First-principles data

Crystal; Space group; Functional; ΔH_f [eV atom⁻¹]
MgRh₃B; Pm3̄m, No. 221; PBEsol; -0.37
Zn₅S₂SeTe₂; I4̄m2, No. 119; PBEsol; -0.58
Pb₄TeSO₁₀; Cm, No. 8; r²SCAN; -1.32
Mg₃Sc₄Hf; P4/mmm, No. 123; PBEsol; -0.02